Computed values

Nb3Cr2N5 (C2/m) was studied in PBE, where its enthalpy of formation equals -0.74 eV/atom.

Within HSE06@PBE, a two-dimensional crystal of ordered W0.25Mo0.75S2 is found to have an electron affinity χ of 3.85 eV.